DFT results

Formula & Case & Functional & Remark & Result \\
\hline
gaseous NbF2Cl2 & name: dichlorodifluoroniobium & ωB97M-V//ωB97X-D3(BJ) & not checked against measurements & VIE 8.57 eV; AIE 8.15 eV; EA_vert 1.31 eV \\
gaseous IrH(CO) & name: carbonylhydridoiridium & B2GP-PLYP-D3(BJ)//ωB97X-D3(BJ) & not checked against measurements & VIE 8.50 eV; AIE 8.46 eV; EA_vert 1.06 eV; vertical photodetachment energy of the anion 2.87 eV \\
gaseous AlH(OMe) & name: hydrido(methoxo)aluminium & CCSD(T)//ωB97X-D3(BJ) & not checked against measurements & VIE 7.67 eV; AIE 6.80 eV; EA_vert 0.82 eV; EA_adiab 1.18 eV; vertical photodetachment energy of the anion 1.50 eV \\
gaseous SiF(OH) & name: fluoro(hydroxo)silicon & PBE0-D3(BJ)//ωB97X-D3(BJ) & not checked against measurements & VIE 10.37 eV; AIE 9.74 eV \\